{"compound": "Sn2TiSr2BaO9", "space_group": "P3m1", "method": "r2SCAN meta-GGA", "highest zone-centre vibration of the computed cell [cm⁻¹]": 806.5}
{"compound": "Cu2Mg2Ba", "space_group": "I4/mmm", "system": "+0.75% uniaxial strain along [001]", "method": "DFT-LDA", "volume [Å³/atom]": 21.8}
{"compound": "ScSbSe3", "space_group": "P21/m", "method": "DFT-LDA", "lowest optical phonon at the zone centre (negative if imaginary) [cm⁻¹]": 54.30}
{"compound": "lanthanum dibromide (LaBr2)", "space_group": "R3m", "system": "-1.2% biaxial strain in the (0001) plane", "method": "HSE06+D3(BJ)", "remark": "without LO-TO splitting", "highest zone-center phonon frequency [cm-1]": 198}
{"compound": "HfWSn", "space_group": "I4/mmm", "method": "HSE06 hybrid DFT", "volume [Å³/atom]": 20.1}
{"compound": "B2AsN", "space_group": "P-4m2", "system": "+0.5% biaxial strain in the (001) plane", "method": "DFT-LDA", "remark": "without LO-TO splitting", "highest zone-center phonon frequency [cm-1]": 845}
{"compound": "CaFe2O4-type strontium scandate", "method": "HSE06 hybrid DFT", "density [g/cm³]": 4.613, "mean distance to the nearest neighbour [Å]": 2.160, "lattice constant a [Å]": 9.690, "lattice constant b [Å]": 3.181, "lattice constant c [Å]": 11.28, "mean distance from the Sc site to its 6 nearest neighbours [Å]": 2.136, "lab value": "density 4.59 g/cm³"}
{"compound": "palladium monogermanide (PdGe)", "space_group": "P2_13", "system": "at 10 GPa", "method": "DFT (PBEsol)", "lowest optical phonon at the zone centre (negative if imaginary) [cm⁻¹]": 70.12}
{"compound": "BaGeAs2O8", "space_group": "C2/m", "method": "HSE12s", "calculated band gap [eV]": 5.54}
{"compound": "lutetium tantalate (LuTaO4)", "space_group": "P2/c", "method": "DFT (PBEsol)", "lowest optical phonon at the zone centre (negative if imaginary) [cm⁻¹]": 99.45}
{"compound": "CdThNAs", "space_group": "R-3m", "method": "DFT (PBEsol)", "remark": "doubtful", "mean electronic relative permittivity": 12.38, "long-wavelength refractive index (mean over directions)": 3.518}
{"compound": "Cu2ThSb2", "space_group": "P-3m1", "method": "r2SCAN meta-GGA", "lowest optical phonon at the zone centre (negative if imaginary) [cm⁻¹]": 60.83}